Calculated properties

Q: What does PET-OMat-S (machine-learned potential) give for V4Co5Bi5 in I-4 (remark: without LO-TO splitting)?
A: The highest zone-center phonon is 270 cm-1.

Task: estimate the r2SCAN result for Sr2Cu2O5 in Pbam (-2.4% uniaxial strain along [100]).
Answer: longest distance from Cu to its first shell of neighbours 2.065 Å and mean transverse strain 0.666 %

Q: What does PET-OMAD-S (machine-learned potential) give for CdAg<sub>2</sub>AuSc<sub>4</sub> in R-3m, no. 166?
A: The elastic constant C44 is 26.83 GPa, the Poisson's ratio (Hill average) is 0.336, the longitudinal speed of sound in a polycrystal is 4.188 km/s, the transverse speed of sound in a polycrystal is 2.082 km/s and the elastic Debye temperature is 257.9 K.

Task: estimate the HSE06 result for Mg<sub>2</sub>GeSe<sub>4</sub> in Fd-3m, no. 227 ((001) biaxial strain, ε = +0.75%).
Answer: volume 23 Å³/atom

Task: estimate the r2SCAN result for Ti<sub>3</sub>Sr<sub>2</sub>BaO<sub>9</sub> in P-3m1, no. 164 ((0001) biaxial strain, ε = +1.6%).
Answer: volume 13 Å³/atom

Q: What does LDA give for Sc<sub>2</sub>Te<sub>2</sub>Se in Immm, no. 71?
A: The computed band gap is 0.0 eV.

Task: estimate the r2SCAN result for A-site-ordered perovskite Sn<sub>4</sub>Cu<sub>3</sub>SrO<sub>12</sub>.
Answer: volume 11 Å³/atom

Task: estimate the PBEsol result for MgGaScSe2STe in P1, #1 (using the MgGaAlSe2STe cell parameters).
Answer: electron effective mass 0.58 m_e

Task: estimate the EAM (force field) result for Ni<sub>3</sub>Pt<sub>2</sub>Co<sub>2</sub> in C2/m, no. 12 (+0.8% axial strain in the [010] direction).
Answer: energy relative to the unstrained cell 0.207 meV/atom and uniaxial stress, positive in tension 0.727 GPa

Task: estimate the HISS result for TiWSr<sub>2</sub>O<sub>6</sub> in C2/m, no. 12 (-1.6% axial strain in the [100] direction).
Answer: computed band gap 0.0 eV

Task: estimate the r2SCAN result for Sn<sub>2</sub>Cd<sub>2</sub>MgSe<sub>5</sub> in R-3m, no. 166.
Answer: computed band gap 0.2 eV

Task: estimate the PBEsol result for InPdCoHf in F-43m, no. 216.
Answer: density of states within about 0.4 eV of the Fermi level 0.717 states/eV per atom

Q: What does GAM give for Pb<sub>2</sub>SiC in R3m, no. 160 (at 0.5 GPa)?
A: The density of states within about 0.2 eV of the Fermi level is 0.291 states/eV per atom.

Q: What does Stillinger-Weber (force field) give for Zn<sub>3</sub>HgS<sub>2</sub>Te<sub>2</sub> in R3m, no. 160?
A: The bulk modulus is 87 GPa.

Task: estimate the SevenNet-l3i5 (machine-learned potential) result for Mg<sub>4</sub>Mn<sub>4</sub>WCr<sub>3</sub>Mo<sub>4</sub> in P-43m, no. 215.
Answer: formation energy 0.3 eV/atom

Task: estimate the SOGGA result for AlCuCo<sub>3</sub>Ti in Amm2, no. 38.
Answer: formation energy -0.2 eV/atom